First-principles data

With r2SCAN ΔSCF on r2SCAN+rVV10 geometries, we obtain for an N atom (in C4H12N2Zr; bonded to 2 C and Zr; one of 2 alike) of the adsorbed product of the step O-H* + O-Zr(NMe2)3* → (O)2Zr(NMe2)2* + HNMe2 (earlier: Zr(NMe2)4 binds at O-H and loses NMe2 as HNMe2) on amorphous SiO2 with 4.1 OH per nm² (coverage 0.69 per nm²) (remark: not checked against measurements; one small patch, and a learned potential made the glass; the surface is metastable, as it has a lower form; the product may have lower forms) a core-level N 1s binding-energy shift (relative to N bonded to 2 C and Zr in gaseous Zr(NMe2)4) of 0.59 eV, an initial-state part of the N 1s shift (relative to N bonded to 2 C and Zr in gaseous Zr(NMe2)4) of 1.09 eV and a final-state (screening) part of the N 1s shift (relative to N bonded to 2 C and Zr in gaseous Zr(NMe2)4) of -0.50 eV.